HSE06 run on SrAg2PbBr6 (R-3) finished: calculated smallest valence-to-conduction band separation at the same k-point = 4.18 eV, calculated band gap with SOC = 3.46 eV, calculated smallest direct gap including spin–orbit coupling (SOC) = 3.49 eV
HSE06 run on Ba2EuIrO6 (C2/m, no. 12) finished: calculated smallest valence-to-conduction band separation at the same k-point = 1.14 eV
r2SCAN+U run on BaCa2VF8 (P2/m) finished: calculated smallest valence-to-conduction band separation at the same k-point = 2.64 eV
HSE06 run on C8H3Cl2CuNO4 (P21/c, no. 14) finished: calculated smallest valence-to-conduction band separation at the same k-point = 1.94 eV
HSE06 run on RbBa2NpS5 (Immm, no. 71) finished: calculated smallest valence-to-conduction band separation at the same k-point = 1.49 eV
HSE06 run on Cs2SnF4 (Cmcm, no. 63) finished: calculated smallest valence-to-conduction band separation at the same k-point = 2.74 eV, calculated band gap with SOC = 2.70 eV, calculated smallest direct gap including spin–orbit coupling (SOC) = 2.73 eV
HSE06 run on C9H11BrN2O4 (P21, no. 4) finished: calculated smallest valence-to-conduction band separation at the same k-point = 4.07 eV, calculated band gap with SOC = 4.00 eV
HSE06 run on KBaBi (P63/mmc) finished: calculated smallest valence-to-conduction band separation at the same k-point = 0.36 eV, calculated band gap with SOC = 0.19 eV, calculated smallest direct gap including spin–orbit coupling (SOC) = 0.19 eV
r2SCAN+U+rVV10 run on KMnNpCl6 (P-31c, no. 163) finished: calculated smallest valence-to-conduction band separation at the same k-point = 1.92 eV, calculated band gap with SOC = 1.73 eV
HSE06 run on C4H5LiO6 (P21) finished: calculated smallest valence-to-conduction band separation at the same k-point = 6.38 eV, calculated band gap with SOC = 6.32 eV
HSE06 run on Cs2RbEuCl6 (R-3m, no. 166) finished: calculated smallest valence-to-conduction band separation at the same k-point = 2.74 eV
HSE06 run on Sr4Bi6Se13 (P21/m, no. 11) finished: calculated smallest valence-to-conduction band separation at the same k-point = 0.89 eV, calculated band gap with SOC = 0.47 eV, calculated smallest direct gap including spin–orbit coupling (SOC) = 0.47 eV